α-Al2O3 in R-3c, Ge on Al's site next to Y on Al's site, in its lowest form at each charge
functional: HSE06
remark: not checked against measurements
change in defect formation energy at -1.5% volumetric strain under hydrostatic deformation, charge state -1, Fermi level at the VBM: 594 meV
change in defect formation energy at +1.5% volumetric strain under hydrostatic deformation, charge state -1, Fermi level at the VBM: -586 meV
formation energy at -2% (001) biaxial strain relative to the unstrained crystal, charge state -1, Fermi level at the valence band maximum: 1627 meV
formation energy at +2% (001) biaxial strain relative to the unstrained crystal, charge state -1, Fermi level at the valence band maximum: -1770 meV
formation enthalpy change of the defect in charge state -1 with uniaxial loading along [100] to -1% strain, preferred orientation, Fermi energy at the valence-band edge: 260 meV
formation enthalpy change of the defect in charge state -1 with uniaxial loading along [100] to +1% strain, preferred orientation, Fermi energy at the valence-band edge: -333 meV

4H-silicon carbide, pair made of a Ti dopant on a Si site and a Cl dopant on a C site, in its lowest form at each charge
functional: HSE06
remark: the spin is unsure; not checked against measurements
change in defect formation energy at -1.5% volumetric strain under hydrostatic deformation, charge state +1, Fermi level at the VBM: 362 meV
change in defect formation energy at +1.5% volumetric strain under hydrostatic deformation, charge state +1, Fermi level at the VBM: -357 meV
formation energy at -2% (001) biaxial strain relative to the unstrained crystal, charge state +1, Fermi level at the valence band maximum: 1200 meV
formation energy at +2% (001) biaxial strain relative to the unstrained crystal, charge state +1, Fermi level at the valence band maximum: -1051 meV
formation enthalpy change of the defect in charge state +1 with uniaxial loading along [100] to -1% strain, preferred orientation, Fermi energy at the valence-band edge: 262 meV
formation enthalpy change of the defect in charge state +1 with uniaxial loading along [100] to +1% strain, preferred orientation, Fermi energy at the valence-band edge: -210 meV

monoclinic HfO2 in P21/c, Nb on Hf's site next to interstitial F, in its lowest form at each charge
functional: HSE06
remark: the supercell may bias an open shell's anisotropy; not checked against measurements
change in defect formation energy at -1.5% volumetric strain under hydrostatic deformation, charge state -1, Fermi level at the VBM: 39 meV
change in defect formation energy at +1.5% volumetric strain under hydrostatic deformation, charge state -1, Fermi level at the VBM: -16 meV
formation energy at -2% (001) biaxial strain relative to the unstrained crystal, charge state -1, Fermi level at the valence band maximum: -8 meV
change in defect formation energy at -1% strain under uniaxial stress along [100], charge state -1, Fermi level at the VBM: 3 meV
change in defect formation energy at +1% strain under uniaxial stress along [100], charge state -1, Fermi level at the VBM: -16 meV